Calculated properties

* NaYP₂O₇ (sodium yttrium pyrophosphate) (space group P2₁), Zn_Na center, 1 out of 4: DD-r2SCANH calculated widest band gap in the vicinity of the Fermi level 4.194 eV, calculated highest occupied to lowest unoccupied eigenvalue gap 3.921 eV, total magnetization of the cell 1 μB, maximum spin magnetic moment on a single atom 0.314 μB
* A15 Ta₃Sn, Si_Sn center, 1 out of 8: optB88-vdW (remark: doubtful: it includes the strain energy of another functional's geometry) substitutional energy -1.23 eV
* CaZn3Al (space group I4mm), (100) surface, 4.2 Å film: hybrid DFT (HSE06) density of states N(E) averaged over approximately EF ± 0.2 eV 0.443 states/eV per atom
* RbGeVCl₆ (space group P312): MACE-MPA-0+D3(BJ) (machine-learned potential) incompressibility 15 GPa
* Ba₃SrTa₂O₉ (space group P3̄m1): DFT (r2SCAN) (remark: doubtful: the result may have an error that comes from the set-up or the analysis) harmonic mean of the directional hole effective masses 1.677 m₀
* CaRhSiN(100) (space group P4/nmm), film 5.8 angstroms in thickness: hybrid DFT (HSE06) (remark: doubtful) WF 3.65 eV
* Co₃Cu₃S₈ (space group R3̄m), Fe_Cu center (6-fold site), 1 out of 6: DFT (PBEsol) density of states N(E) averaged over approximately EF ± 0.4 eV 0.597 states/eV per atom, near-EF spin polarization -11.52 %, total magnetization of the cell 1.417 μB, maximum spin magnetic moment on a single atom 1.090 μB
* WV2O6 (space group P42/mnm), (001) surface, 4.3 Å film: BEEF-vdW density of states N(E) averaged over approximately EF ± 0.2 eV 0.406 states/eV per atom, near-EF spin polarization 67.13 %, maximum spin magnetic moment on a single atom 1.640 μB
* CoPtNi₂Al₄ (space group P4mm), Ir_Co center, 1 out of 4: DFT (LDA) density of states N(E) averaged over approximately EF ± 0.4 eV 0.427 states/eV per atom, total magnetization of the cell 0.001 μB, maximum spin magnetic moment on a single atom 0.001 μB
* W₄STe₇ (space group P3m1), Sb_Te center (site 1 of 7), 1 out of 28: rVV10 (remark: doubtful) substitutional energy 1.09 eV
* SiS₂ (silicon disulfide), Ga_Si center in a sheet, 4.17% Ga-doped: DFT (PBEsol) total magnetization of the cell 1 μB, maximum spin magnetic moment on a single atom 0.113 μB
* TiNbMo4 (space group Cmmm), (010) surface, 14.3 Å film: r2SCAN+SOC WF 3.88 eV
* Ca4MgAg5 (space group P4/mmm): DFT (r2SCAN) density of states N(E) averaged over approximately EF ± 0.4 eV 0.538 states/eV per atom
* CaRuBi₂O₈ (space group P2/m), neutral Ca_Bi center, calculated in a cell of 24 atoms: HSE12+SOC density of states N(E) averaged over approximately EF ± 0.4 eV 0.106 states/eV per atom
* SrTlO₂Br(010) (space group P2₁/m), film 4.4 angstroms in thickness: DFT (r2SCAN) electron affinity 3.11 eV
* Hf₂MoZn₂(100) (space group Cmmm), film 7.3 angstroms in thickness: DFT (r2SCAN) calculated band-gap energy 0.00 eV